Simulation summary

crystal; functional; remark; result
cubic Si(110) on tetragonal SnO2(110); r2SCAN+rVV10; -; "interfacial work of separation 2.59 J m-2; shortest interatomic distance across the interface 1.69 Å; interface dipole potential -0.708 eV"
a-SiO2/(In,Ho)O_x/a-HfO2 (In:Ho = 75:25 in the interlayer); r2SCAN; a learned potential made the glass; "change in threshold voltage -0.193 V; extra thickness 2.42 Å; energy per cation relative to the crystalline oxide 0.260 eV"
body-centered cubic Ta(110) on orthorhombic CuSe2(010), coincidence cell 2; r2SCAN+rVV10; -; "interfacial work of separation 3.74 J m-2; shortest interatomic distance across the interface 2.54 Å; contact potential V_c -0.224 eV"
Fd-3m MgIn2S4(100) on Cmc21 SrBi2Ta2O9(100); r2SCAN+rVV10 with HSE06 band edges; -; "valence band offset ΔE_v (positive if lower in the substrate) 1.59 eV; conduction band offset ΔE_c (positive if lower in the substrate) 0.582 eV"